crystal; space group; theory; result
Mo2C; P-31m; PBEsol+DMFT; "largest screened d-shell local moment in the paramagnetic phase 0.109 Bohr magnetons; largest instantaneous d-shell magnetic moment 1.743 Bohr magnetons; m*/m_band 1.105"
CoAl; P2_13, no. 198; PBEsol+DMFT; "largest screened d-shell local moment in the paramagnetic phase 0.223 Bohr magnetons; largest instantaneous d-shell magnetic moment 1.351 Bohr magnetons"